DFT results

HfCrFeAl (F4̄3m, cubic) / mBEEF (remark: doubtful: it includes the strain energy of another functional's geometry) / formation energy: -0.33 eV/atom